Pt4Ag [C2/m], (100) surface, 12.2 Å film
functional: vdW-DF-cx
density of states within about 0.2 eV of the Fermi level: 1.590 states/eV per atom

B<sub>4</sub>CaV [P6/mmm, no. 191]
functional: r2SCAN+rVV10
density of states within about 0.2 eV of the Fermi level: 0.377 states/eV per atom

Au<sub>4</sub>MgYZn<sub>2</sub> (11-20) [R-3m, no. 166], 6.7 Å thick layer
functional: BEEF-vdW
remark: doubtful
density of states within about 0.2 eV of the Fermi level: 0.447 states/eV per atom

Al<sub>4</sub>Cu<sub>3</sub>Mn (110) [P4/mmm, no. 123], 8.2 Å thick layer
functional: PBEsol
density of states within about 0.2 eV of the Fermi level: 0.331 states/eV per atom
spin polarisation near the Fermi level: -24.68 %
largest spin moment on one atom: 2.814 μB

Au<sub>8</sub>InSn<sub>2</sub> (100) [C2/m, no. 12], 14.7 Å thick layer
functional: HSE06
remark: doubtful
density of states within about 0.2 eV of the Fermi level: 0.316 states/eV per atom

Mg2Sc6N [Fm-3m], (111) surface, 20.9 Å film
functional: PBEsol
density of states within about 0.2 eV of the Fermi level: 1.314 states/eV per atom

Pd<sub>5</sub>Pt (010) [C2/m, no. 12], 12.4 Å thick layer
functional: r2SCAN
density of states within about 0.2 eV of the Fermi level: 2.065 states/eV per atom

Ir<sub>3</sub>Ru (111) [Pm-3m, no. 221], 11.0 Å thick layer
functional: HSE06
density of states within about 0.2 eV of the Fermi level: 0.865 states/eV per atom

CrHf<sub>2</sub>In (110) [P4/mmm, no. 123], 9.2 Å thick layer
functional: TASK
density of states within about 0.2 eV of the Fermi level: 1.068 states/eV per atom

Ga<sub>3</sub>Ir<sub>2</sub>Mg<sub>3</sub>Rh (10-10) [P-62m, no. 189], 6.3 Å thick layer
functional: PBEsol
density of states within about 0.2 eV of the Fermi level: 0.421 states/eV per atom

Al<sub>3</sub>Ru<sub>4</sub>W (100) [I4/mmm, no. 139], 4.2 Å thick layer
functional: r2SCAN
remark: doubtful
density of states within about 0.2 eV of the Fermi level: 1.075 states/eV per atom

MoNi<sub>2</sub>Ru<sub>3</sub> (010) [Amm2, no. 38], 5.3 Å thick layer
functional: PBEsol
density of states within about 0.2 eV of the Fermi level: 1.278 states/eV per atom

In<sub>2</sub>LaPd, (001) thin film, ≈11-Å-thick layer
functional: rev-vdW-DF2
density of states within about 0.2 eV of the Fermi level: 0.625 states/eV per atom

Ge<sub>6</sub>NbTi<sub>2</sub>, (001) thin film, thickness ≈ 14 Å, indexed as {0001} in the underlying hexagonal cell
functional: PBEsol
density of states within about 0.2 eV of the Fermi level: 0.704 states/eV per atom

AgBaMg (001) [Pnma, no. 62], 17.9 Å thick layer
functional: HSE06
remark: doubtful
density of states within about 0.2 eV of the Fermi level: 0.615 states/eV per atom

N<sub>4</sub>NbZr<sub>3</sub> [R-3m, no. 166]
functional: r2SCAN+rVV10
density of states within about 0.2 eV of the Fermi level: 0.362 states/eV per atom

AgAuLa<sub>2</sub>Mg<sub>4</sub> (110) [Amm2, no. 38], 8.0 Å thick layer
functional: PBEsol
density of states within about 0.2 eV of the Fermi level: 0.833 states/eV per atom

BRu (110) [I4<sub>1</sub>md, no. 109], 6.0 Å thick layer
functional: optPBE-vdW
density of states within about 0.2 eV of the Fermi level: 0.769 states/eV per atom

Al<sub>4</sub>BaPt<sub>4</sub> [I4/m, no. 87]
functional: r2SCAN
density of states within about 0.2 eV of the Fermi level: 0.328 states/eV per atom

Au<sub>2</sub>CaIn<sub>2</sub> [I4/mmm, no. 139]
functional: PBEsol
density of states within about 0.2 eV of the Fermi level: 0.475 states/eV per atom

Al<sub>8</sub>Si (101) [I4/mmm, no. 139], 3.6 Å thick layer
functional: HSE12
remark: doubtful
density of states within about 0.2 eV of the Fermi level: 0.586 states/eV per atom

Cu5Sb, (010) film, about 8 Å thick, with Pb for the outermost Sb
functional: PBEsol
remark: doubtful
density of states within about 0.2 eV of the Fermi level: 0.330 states/eV per atom

Ag<sub>2</sub>InMg<sub>2</sub> [P4/mbm, no. 127]
functional: r2SCAN
remark: doubtful
density of states within about 0.2 eV of the Fermi level: 0.220 states/eV per atom

Ge<sub>4</sub>Ru<sub>2</sub>Y<sub>3</sub> [C2/m, no. 12]
functional: N12
density of states within about 0.2 eV of the Fermi level: 0.497 states/eV per atom